Computed values

According to SCAN+rVV10, Si incorporated on the C sublattice (Si_C) (next to 3 Ta and 3 Zr) in trigonal C₂NTaZr₂ in P3m1, no. 156 (1 in every 8 substituted) (remark: doubtful: it includes the strain energy of another functional's geometry) has a ΔE_sub of 3.28 eV.
According to DFT (r2SCAN), hexagonal Bi₂GaY₆ in P6̄2m, no. 189 has an a-axis lattice constant of 8.348 Å and a lattice parameter c of 4.312 Å.
At the hybrid DFT (HSE06) level, the (0001) surface of Pd2CuSn4 in R-3m (9.0 Å film) shows a vacuum work function of 4.16 eV.
According to DFT-PBEsol, neutral antisite Ga on the Zn sublattice (Ga_Zn) in monoclinic GaMg₆Zn in C2/m, no. 12 (32-atom host supercell, chemical potentials taken from the elemental phases) has a formation energy E_f of -0.12 eV.